Computed values

[DFT (PBEsol)] a-Ru60Al15C25, amorphized by a melt-quench cycle (remark: some light atoms bonded to each other; not fully relaxed; a learned potential made the glass): typical distance from Al to the nearest Al = 2.84 Å, typical distance from Al to the nearest C = 2.43 Å, typical distance from Al to the nearest Ru = 2.51 Å, typical distance from C to the nearest C = 2.88 Å, typical distance from C to the nearest Ru = 1.98 Å, typical distance from Ru to the nearest Ru = 2.63 Å